optB88-vdW//rev-vdW-DF2 gives MoCl2 adsorbed on Mo(321) (remark: the same calculation in rev-vdW-DF2 missed its lab check; some starts fell apart, so it may be short-lived) a formation energy relative to Mo(s), HCl(g) and H$_2$(g) of -4.00 eV. r²SCAN+rVV10//rev-vdW-DF2 predicts that CNC(CH2)NC adsorbed on Rh(111) precovered with 9.9 O per nm² (1.01 nm² cell) (remark: the same calculation in rev-vdW-DF2 missed its lab check on clean surfaces; the layer rearranges into a higher form than its reference, and a lower one may exist; the search may have missed a lower arrangement of the layer; the slab's lower magnetic state isn't used) has a ΔE$_{form}$ with CH$_4$, NH$_3$ and H$_2$ gases as the energy reference of 8.40 eV and a change in adsorbate binding energy from the clean surface (positive = weakened, negative = strengthened) of 1.73 eV. rev-vdW-DF2 gives PF$_2$* on Ru(0001) (remark: this method missed its lab check) a ΔE$_{form}$ with HF, PH$_3$ and H$_2$ gases as the energy reference of -2.87 eV. rev-vdW-DF2 gives Mo(N(CH3)2) adsorbed on Si-terminated tetragonal MoSi2(112) (remark: this method missed its lab check) a formation energy ΔE$_f$ with respect to solid molybdenum and gaseous CH$_4$, NH$_3$ and H$_2$ of 1.02 eV. HSE06 (relaxed in HSE06) gives an interstitial O2 molecule in amorphous InGaZnO4 of low density (5.53 g/cm³) (mean over sites beside voids, Fermi level at the conduction band minimum, against O2 gas) (remark: a learned potential made the glass; not checked against measurements, and a related check on crystals missed; without dispersion) an E$_f$ (q = 0) of 0.46 eV, an E$_f$ (q = -1) of 0.00 eV and an E$_f$ (q = -2) of -0.28 eV. rev-vdW-DF2 predicts that CHC(CH)OH adsorbed on Ni(111) (remark: this method missed its lab check) has a ΔE$_{form}$ with CH$_4$, H$_2$O and H$_2$ gases as the energy reference of 3.39 eV. RPBE//rev-vdW-DF2 gives CNH* on W(110) (remark: the same calculation in rev-vdW-DF2 missed its lab check) a ΔE$_{form}$ with CH$_4$, NH$_3$ and H$_2$ gases as the energy reference of 1.13 eV. DFT-HSE06 predicts that H_i defect in amorphous In-Ga-Zn oxide, cation ratio In:Ga:Zn = 2:1:2 (mean over 3 sites with 2 In around the hydroxyl's O, Fermi level at the conduction band minimum, against ½H2) (remark: a learned potential made the glass; not checked against measurements) has an E$_f$ (q = +1) of -1.16 eV. RPBE//rev-vdW-DF2 gives Ir(CO) on CO/Ir(111) at a precoverage of 5.8 CO/nm² (A = 1.03 nm²) (remark: the same calculation in rev-vdW-DF2 missed its lab check on clean surfaces) a formation energy ΔE$_f$ with respect to solid iridium and gaseous CH$_4$, H$_2$O and H$_2$ of 2.86 eV and a change in adsorbate binding energy from the clean surface (positive = weakened, negative = strengthened) of 0.48 eV. rev-vdW-DF2 gives C2* on TiSi$_2$(131) (C54 phase, Si/Ti termination, cell with a < b < c) (remark: this method missed its lab check) a formation energy relative to CH$_4$(g) and H$_2$(g) of 2.83 eV. optB88-vdW//rev-vdW-DF2 predicts that CH3NCN adsorbed on Si-terminated CoSi2(111) (remark: the same calculation in rev-vdW-DF2 missed its lab check) has a ΔE$_{form}$ with CH$_4$, NH$_3$ and H$_2$ gases as the energy reference of 3.07 eV. RPBE//rev-vdW-DF2 predicts that PF on Al-terminated RuAl(100) (remark: the same calculation in rev-vdW-DF2 missed its lab check; some starts fell apart, so it may be short-lived) has a ΔE$_{form}$ with HF, PH$_3$ and H$_2$ gases as the energy reference of -0.86 eV. rev-vdW-DF2 predicts that adsorbed cyclo[CCCHCHCH] on the Si-terminated NbSi$_2$(10$\bar{1}$2) surface (remark: this method missed its lab check; the surface itself rearranges) has a formation energy relative to CH$_4$(g) and H$_2$(g) of 5.08 eV. optB88-vdW//rev-vdW-DF2 predicts that Al(N(CH3)2)(acac) adsorbed on Al/Co-terminated CoAl(110) (acac: acetylacetonate) (remark: the same calculation in rev-vdW-DF2 missed its lab check) has a formation energy w.r.t. Al(s) + CH$_4$(g) + H$_2$O(g) + NH$_3$(g) + H$_2$(g) of 2.37 eV. HISS gives interstitial H near the interface of SiO$_2$ on the polar faces of 4H-SiC (1.6 Å into the amorphous SiO2 from interface 1, the Si face, (0001), of 4H-SiC against SiO2, bonded to 1 O at charge +1, bonded to 1 Si at charge -1, Fermi level at the VBM of 4H-SiC, against H2 molecules) (remark: one site in one model; its depth differs with its charge; not checked against measurements) an E$_f$ (q = -1) of 4.54 eV. rev-vdW-DF2 gives CHNCH adsorbed on Al/Ir-terminated IrAl(110) (remark: this method missed its lab check) a ΔE$_{form}$ with CH$_4$, NH$_3$ and H$_2$ gases as the energy reference of 2.98 eV. HISS predicts that one F atom replacing one O atom in amorphous In-Ga oxide (In:Ga atomic ratio 1:5) (E$_F$ = E$_C$, relative to ½F$_2$ and ½O$_2$, O site bonded in the pristine host to Ga at 1.91, 2.06 and 2.07 Å and In at 2.33 Å) (remark: a learned potential made the glass; not checked against measurements; one site in one model) has an E$_f$ (q = +1) of -0.33 eV and an E$_f$ (q = -1) of 0.54 eV. RPBE//rev-vdW-DF2 gives CHCHCHCC adsorbed on Si-terminated PtSi(011) (axes b < a < c) (remark: the same calculation in rev-vdW-DF2 missed its lab check; the surface itself rearranges) a formation energy relative to CH$_4$(g) and H$_2$(g) of 8.08 eV.